With GGA-PBEsol, we obtain for cubic K2WAuF6 in Fm-3m a D_calc of 3.988 g/cm3, an average distance from each atom to its closest neighbor of 2.341 Å, a unit cell dimension a of 9.845 Å and a mean bond length between the Au site and its 6 nearest neighbours of 3.016 Å.
With GGA-PBEsol, we obtain for monoclinic SiGe in P21/m (biaxially strained by +2.4% in the (001) plane) a strain energy per atom of 13.63 meV atom⁻¹ and an average of the two in-plane principal stresses (tension taken as positive) of 4.133 GPa.
With optB88-vdW, we obtain for rhombohedral TiGaCl6 in R3 (remark: doubtful) a harmonic mean of the directional hole effective masses of 2.350 m_0.
Calculations on orthorhombic Ag6ZnSi in Pmm2 (biaxially strained by +1.5% in the (001) plane) with PET-OMat-S (machine-learned potential) yield a volume of 17.3 Å³ per atom.